According to r2SCAN+rVV10, CsCl3 [Pnma] has a ΔH_f of -1.33 eV per atom. At the r2SCAN level, CaBiTe2 [R-3m, no. 166] shows a crystal density of 6.19 g cm⁻³, a cohesive energy per atom of 3.01 eV per atom and a density of states at the Fermi level of 0.708 per eV per atom. According to r2SCAN, CoNiBe3 [I4mm] has a ΔH_f of -0.31 eV per atom. According to PET-OMAD, quasi-harmonic to first order (on a structure that the potential relaxed and DFT didn't), Zr3N [P63/mmc, no. 194] has an average linear thermal expansion coefficient at 300 K (machine-learning potential) of 7.5 ppm/K, an average linear CTE (300–1000 K, MLIP) of 8.1 ppm/K, a thermodynamic Grüneisen parameter at 300 K computed with a machine-learned interatomic potential of 1.25, a lattice thermal expansion coefficient (1/a)(da/dT) at 300 K with an ML potential of 6.1 ppm/K, a linear thermal expansion coefficient along the b axis at 300 K from a machine-learned potential of 6.1 ppm/K and a MLIP-predicted c-axis CTE at 300 K of 10.2 ppm/K.